Formula; Space group; Theory; Remark; Net moment [μB per atom]
S4SnZr; P2_1/m; r2SCAN+rVV10; -; 0.00
AlC5Fe2Ti5; P4/mmm; DFT (r2SCAN); -; 0.00
Cs3Sb2Sm; Ibam; r2SCAN+rVV10; 4f moments left out; 0.00
CrGeZr; Pnma; DFT (r2SCAN); -; 0.00
AgGaAl2; R-3m; DFT (r2SCAN); -; 0.00
Mn2Pd; Immm; DFT (r2SCAN); -; 0.00
FeCN3H6S2; C2/c; HSE06+D3; -; 0.00
HfO6RuZn; P4_2nm; DFT (r2SCAN); the magnetic order is undecided; 0.00
CoFe2GeTe2; R3m; DFT (r2SCAN); the magnetic order is undecided; 0.00
FeGe2Mn5; P-4m2; DFT (r2SCAN); -; 0.43
TiCr2Ir3; P4/mmm; DFT (r2SCAN); the magnetic order is undecided; 0.15
CoPt2Te4; P-3m1; r2SCAN+rVV10; -; 0.00